Computed values

Sc4SiS3 [I4/mmm] was studied in DFT-r2SCAN, where its atomic volume equals 18.4 Å3/atom. Within DFT-r2SCAN, orthorhombic RuIrSn6 [C2221] is found to have an atomic volume of 21.9 Å3/atom. CaCoN [P42/mmc] was studied in DFT-PBEsol, where its atomic volume equals 14.3 Å3/atom. monoclinic Ag3Ga2P3 [P2] was studied in r2SCAN+rVV10, where its atomic volume equals 19.1 Å3/atom. triclinic Cu3Si3B2 [P-1] was studied in DFT-r2SCAN, where its atomic volume equals 12.9 Å3/atom. monoclinic AlSi2Bi [C2/m] was studied in r2SCAN+rVV10, where its atomic volume equals 23.1 Å3/atom. SrCaSc2O5 [Pmc21] (no spin) was studied in DFT-r2SCAN, where its atomic volume equals 13.1 Å3/atom. Within DFT-r2SCAN, monoclinic CuGaMoO5 [C2/m] is found to have an atomic volume of 13.9 Å3/atom. Within r2SCAN+rVV10, La3GaP4 [P3m1] is found to have an atomic volume of 25.9 Å3/atom. orthorhombic Au2Hf2O5 [Pmn21] was studied in DFT-r2SCAN, where its atomic volume equals 14.1 Å3/atom. monoclinic Mg3HfO5 [C2/m] was studied in DFT-r2SCAN, where its atomic volume equals 11.1 Å3/atom. tetragonal Zr2Co2In [P4/mbm] was studied in DFT-r2SCAN, where its atomic volume equals 17.4 Å3/atom.